Relaxed structures from a DFT study of the etch step (*Ge)GeHF2 → *GeF + GeHF(g) (GeHF leaving) on Ge(111), with one H on each top Ge atom

They can include metastable forms, forms that only their symmetry keeps from distorting, and reference structures, such as a clean host or a free molecule. Many lattices were held, and may come from another functional. Learned potentials proposed many of the starting structures, and made any amorphous part.

A slab (2 F, 55 Ge and 18 H atoms), relaxed in r2SCAN+rVV10 with the first 27 atoms held:
75
Lattice="11.9997 0 0 -5.9999 10.3921 0 0 0 25" pbc="T T F"
H 0 0 6
H 4 0 6
H 8 0 6
H -2 3.464 6
H 2 3.464 6
H 6 3.464 6
H -4 6.928 6
H 0 6.928 6
H 4 6.928 6
Ge 0 0 7.541
Ge 4 0 7.541
Ge 8 0 7.541
Ge -2 3.464 7.541
Ge 2 3.464 7.541
Ge 6 3.464 7.541
Ge -4 6.928 7.541
Ge 0 6.928 7.541
Ge 4 6.928 7.541
Ge 0 2.309 8.358
Ge 4 2.309 8.358
Ge 8 2.309 8.358
Ge -2 5.773 8.358
Ge 2 5.773 8.358
Ge 6 5.773 8.358
Ge -4 9.237 8.358
Ge 0 9.237 8.358
Ge 4 9.237 8.358
Ge -0.001 2.311 10.797
Ge 4 2.306 10.793
Ge 8.001 2.313 10.797
Ge -2.001 5.774 10.796
Ge 1.999 5.773 10.796
Ge 6.005 5.775 10.797
Ge -3.996 9.241 10.796
Ge -0.001 9.24 10.793
Ge 4.005 9.242 10.799
Ge 2 1.156 11.618
Ge 6.003 1.155 11.613
Ge 10.001 1.157 11.623
Ge 0 4.619 11.617
Ge 4.004 4.615 11.602
Ge 8.002 4.619 11.627
Ge -1.996 8.082 11.615
Ge 2.003 8.085 11.604
Ge 6.007 8.085 11.618
Ge 4.01 4.59 14.04
Ge 1.984 8.097 14.046
Ge 1.999 1.145 14.061
Ge 6.004 1.156 14.054
Ge 10.008 1.154 14.068
Ge -0.001 4.616 14.06
Ge 8.003 4.623 14.073
Ge -2.004 8.084 14.056
Ge 6.021 8.089 14.067
Ge 4.009 0 14.84
Ge 2.002 3.458 14.835
Ge -0.002 6.926 14.839
Ge 3.995 6.917 14.769
Ge 0.003 0.001 14.87
Ge 8.006 0.007 14.851
Ge -1.998 3.463 14.853
Ge 6.012 3.457 14.859
Ge -3.987 6.926 14.874
H 0.021 0.012 16.415
H 5.995 3.441 16.404
H -1.991 3.467 16.403
H 2.02 3.474 16.386
H -3.96 6.945 16.417
H 0.017 6.933 16.39
H -1.983 10.388 16.389
H 2 10.385 16.399
Ge 4.161 6.859 17.18
F 5.666 6.035 17.525
F 4.486 8.482 17.736
H 3.148 6.279 18.174

A slab (2 F, 55 Ge and 18 H atoms), relaxed in r2SCAN+rVV10 with the first 27 atoms held:
75
Lattice="11.9997 0 0 -5.9999 10.3921 0 0 0 25" pbc="T T F"
H 0 0 6
H 4 0 6
H 8 0 6
H -2 3.464 6
H 2 3.464 6
H 6 3.464 6
H -4 6.928 6
H 0 6.928 6
H 4 6.928 6
Ge 0 0 7.541
Ge 4 0 7.541
Ge 8 0 7.541
Ge -2 3.464 7.541
Ge 2 3.464 7.541
Ge 6 3.464 7.541
Ge -4 6.928 7.541
Ge 0 6.928 7.541
Ge 4 6.928 7.541
Ge 0 2.309 8.358
Ge 4 2.309 8.358
Ge 8 2.309 8.358
Ge -2 5.773 8.358
Ge 2 5.773 8.358
Ge 6 5.773 8.358
Ge -4 9.237 8.358
Ge 0 9.237 8.358
Ge 4 9.237 8.358
Ge -0.001 2.307 10.797
Ge 4.001 2.312 10.802
Ge 7.998 2.306 10.795
Ge -2.001 5.771 10.794
Ge 2.004 5.763 10.804
Ge 5.994 5.764 10.801
Ge -3.989 9.242 10.787
Ge -0.004 9.237 10.793
Ge 3.998 9.236 10.795
Ge 2.002 1.154 11.614
Ge 6 1.151 11.617
Ge 9.999 1.152 11.616
Ge -0.001 4.616 11.618
Ge 8.001 4.615 11.612
Ge -1.998 8.078 11.612
Ge 1.997 8.077 11.606
Ge 6.011 8.083 11.585
Ge 4 4.615 11.665
Ge 6.051 8.103 14.024
Ge 2.002 1.149 14.055
Ge 6.001 1.148 14.059
Ge 10.001 1.15 14.058
Ge 0.003 4.61 14.061
Ge 4.008 4.56 14.145
Ge 8 4.606 14.051
Ge -1.998 8.079 14.052
Ge 1.96 8.094 14.056
Ge 4.019 6.947 14.677
Ge 0.003 0.002 14.845
Ge -1.998 3.46 14.844
Ge -3.987 6.911 14.841
Ge -1.998 10.385 14.845
Ge 8.003 0.002 14.852
Ge 1.974 3.438 14.885
Ge 6.039 3.436 14.891
Ge -0.014 6.913 14.86
H 1.913 3.375 16.423
H 6.112 3.395 16.428
H 10.001 3.456 16.393
H -4.001 6.932 16.388
H -0.025 6.939 16.405
H -1.998 10.376 16.393
H 2.007 10.377 16.401
H 6.009 10.368 16.393
F 4.127 7.198 16.528
F 4.092 4.611 17.298
Ge 3.023 5.965 17.828
H 3.983 6.422 19.016
